Q: What does r²SCAN give for the (30-31) surface of SrPd3Zn2 (P6/mmm)?
A: The E_surf is 1.23 J m⁻².